DFT results

When Na3(BF4)I2 (P-421m) is calculated with PBE, the mass density is 3.05 g cm⁻³, the energy relative to competing phases is 20 meV atom⁻¹ and the cohesive energy (E_coh) is 3.94 eV atom⁻¹.

When La2LiAsO6 (#148) is calculated with r2SCAN, the shear modulus G is 67 GPa and the E is 171 GPa.

We ran PBE on Ga2Nb3 (#127) (spin-paired calculation) and found that its calculated band gap is 0.00 eV.

We ran r2SCAN on Zr2VCr2Al (Cmcm) and found that its total magnetic moment per atom is 0.09 μB/atom.

When Fe2TiS4 (I-42m) is calculated with r2SCAN, the largest site-resolved magnetic moment is 3.15 μ_B, the magnetization is 0.00 T and the min(E_non-FM) − EFM is -154 meV per magnetic atom.

When Ruddlesden-Popper ZrBa2O4 (#139) is calculated with r2SCAN, the total magnetic moment per atom is 0.00 μB/atom.

We ran r²SCAN+rVV10 on Cs4Sn3Br12 (P4/m) and found that its cell volume per atom is 36.4 Å³/atom.

When Fe3Ni3Se5S3 (#8) is calculated with r2SCAN, the mass density is 5.46 g cm⁻³, the cohesive energy (E_coh) is 3.96 eV atom⁻¹ and the density of states at the Fermi energy is 0.337 per eV per atom.

We ran r2SCAN on MgLa2N (#63) and found that its cell volume per atom is 25.2 Å³/atom.

We ran PBE on Pd6Se (#123) and found that its formation energy is -0.09 eV atom⁻¹.

When HfB12 (#225) is calculated with PBE, the mass density is 5.08 g cm⁻³, the energy relative to competing phases is 43 meV atom⁻¹, the cohesive energy (E_coh) is 6.45 eV atom⁻¹ and the density of states at the Fermi energy is 0.10 per eV per atom.

When Na2SiN2 (#132) is calculated with HSE06, the formation energy is -0.46 eV atom⁻¹.

We ran r2SCAN on AlHTe (#71) and found that its mass density is 2.73 g cm⁻³ and its cohesive energy (E_coh) is 2.94 eV atom⁻¹.

When NbTi2Mg2N5 (#88) is calculated with r2SCAN, the cell volume per atom is 9.9 Å³/atom.

When Ni2W5Ta2 (#139) is calculated with r2SCAN, the formation energy is -0.12 eV atom⁻¹.

We ran r2SCAN on RuSc2Si2 (#12) and found that its formation energy is -0.93 eV atom⁻¹.